| formula | symmetry | theory | formation energy [eV atom⁻¹] |
|---|---|---|---|
| LiCaBi | P4/nmm | DFT-r2SCAN | -0.95 |